Calculated properties

At the r²SCAN+rVV10 level, C₄H₆ClN₃Zn (space group P2₁/c) shows a shear modulus of 8.3 GPa, a Young's modulus of 22.1 GPa, a Poisson ratio of 0.33, a density of 2.00 g/cm³, a hydrostatic bulk modulus of 19.0 GPa and a universal anisotropy index of 4.9.